Computed values

[HSE06] TiNb5Si3 in No. 146 (remark: doubtful: it includes the strain energy of another functional's geometry): formation energy = -0.1 eV per atom
[HSE06+D3(BJ)] C2H10N2O5 in No. 18 (remark: doubtful: it includes the strain energy of another functional's geometry): formation energy = -0.9 eV per atom
[LAK] RbMoBr6 in R-3m (remark: doubtful: it includes the strain energy of another functional's geometry): formation energy = -1.1 eV per atom
[r²SCAN] CaAg4P2 in R-3m: formation energy = -0.3 eV per atom
[r²SCAN+rVV10] PbNi2Br6 in No. 162: formation energy = -0.9 eV per atom
[r²SCAN+rVV10] Ga2AlN2P in No. 156 (remark: doubtful: it includes the strain energy of another functional's geometry): formation energy = -0.6 eV per atom
[PBEsol] PbMn2F6 in P-31m, spins ferromagnetic: formation energy = -2.3 eV per atom
[SG4] NbPtCu4 in F-43m: formation energy = -0.2 eV per atom
[SOGGA] K2NaUCl6 in No. 225 (remark: doubtful: it includes the strain energy of another functional's geometry): formation energy = -1.7 eV per atom
[SG4] Cd3Hg5S7Se in No. 156: formation energy = -0.3 eV per atom
[r²SCAN] AgCd2GaS4 in No. 6: formation energy = -0.6 eV per atom
[HSE06] Cs2CaMgAg2S4 in No. 21: formation energy = -1.2 eV per atom